[r2SCAN+rVV10] (11-20)-oriented PbMn2Cl6 surface (space group P-31m), 6.4 Å thick layer: net magnetic moment μ = 1.1 Bohr magnetons per atom
[optPBE-vdW] FeIrGa (space group P-62m), (10-10) surface, 16.4 Å film: net magnetic moment μ = 1.0 Bohr magnetons per atom
[LDA] Ti2CoPd (space group P4/mmm), (110) surface, 9.9 Å film: net magnetic moment μ = 0.0 Bohr magnetons per atom
[LDA] (110)-oriented IrNiO4 surface (space group I41md), 4.4 Å thick layer: net magnetic moment μ = 0.1 Bohr magnetons per atom
[r2SCAN+rVV10] neptunyl(VI) fluoride (space group R-3m), freestanding sheet, layer number N = 1: net magnetic moment μ = 0.2 Bohr magnetons per atom
[PBEsol] (10-10)-oriented PdNiF6 surface (space group R-3), 7.1 Å thick layer: net magnetic moment μ = 0.2 Bohr magnetons per atom
[r2SCAN] (001)-oriented YTiF6 surface (space group Fm-3m), 4.1 Å thick layer: net magnetic moment μ = 0.1 Bohr magnetons per atom
[LDA] CaMnCl4 (space group P2/m), sheet, 2 layers: net magnetic moment μ = 0.8 Bohr magnetons per atom